Simulation summary

According to r2SCAN, Ga₆MoO₁₂ in R3̄ has a lattice thermal conductivity along the most conductive direction at room temperature (BTE, r2SCAN) of 2.98 W m-1 K-1. At the r²SCAN+rVV10 level, AsCuGeTe in Pca2₁ (temperature: 300) (remark: without scattering by electrons) shows a lattice thermal conductivity along the most conductive direction at room temperature (BTE, r2SCAN) of 7.43 W m-1 K-1, an isotopically pure average lattice thermal conductivity at room temperature (r2SCAN, BTE) of 7.39 W m-1 K-1, a lattice thermal conductivity κa at room temperature from r2SCAN BTE calculations of 6.94 W m-1 K-1, a lattice thermal conductivity along the b axis at room temperature (BTE, r2SCAN) of 7.43 W m-1 K-1 and a c-axis lattice thermal conductivity at room temperature from the Boltzmann transport equation with r2SCAN of 7.40 W m-1 K-1. According to r²SCAN+rVV10, gallium antimonide has a lattice thermal conductivity along the most conductive direction at room temperature (BTE, r2SCAN) of 37.70 W m-1 K-1. According to r²SCAN+rVV10, AgInMgTe₃ in Cm has a lattice thermal conductivity along the most conductive direction at room temperature (BTE, r2SCAN) of 2.00 W m-1 K-1. At the r²SCAN+rVV10 level, Bi₃S₆Sc in P2₁/m (temperature: 300) shows a lattice thermal conductivity along the most conductive direction at room temperature (BTE, r2SCAN) of 1.94 W m-1 K-1, an isotopically pure average lattice thermal conductivity at room temperature (r2SCAN, BTE) of 1.23 W m-1 K-1, a Γ_4ph/Γ_total of heat-carrying phonons at room temperature (r2SCAN, BTE) of 10.6 %, a Λ50 at room temperature (phonon BTE, r2SCAN) of 8.2 nm, a lattice thermal conductivity κa at room temperature from r2SCAN BTE calculations of 0.63 W m-1 K-1 and a lattice thermal conductivity along the b axis at room temperature (BTE, r2SCAN) of 1.94 W m-1 K-1. At the r2SCAN level, CaHgO₂ in R3̄m shows a lattice thermal conductivity along the most conductive direction at room temperature (BTE, r2SCAN) of 21.53 W m-1 K-1 and a r2SCAN isotope effect P = (κ_pure − κ_nat)/κ_nat on the lattice thermal conductivity at room temperature of 1.6 %. At the r2SCAN level, chalcopyrite copper gallium telluride shows a lattice thermal conductivity along the most conductive direction at room temperature (BTE, r2SCAN) of 11.90 W m-1 K-1. According to r2SCAN, CaHfN₂ in R3̄m has a lattice thermal conductivity along the most conductive direction at room temperature (BTE, r2SCAN) of 16.83 W m-1 K-1.